At the RPBE level, F at the Σ11(113)[1-10] STGB in bcc Mo (solute coverage of 1.01 nm⁻²) (remark: the same calculation in r2SCAN missed its lab check) shows a segregation energy at the most stable site, relative to the most stable site in bulk Mo (negative = bound) of -2.47 eV.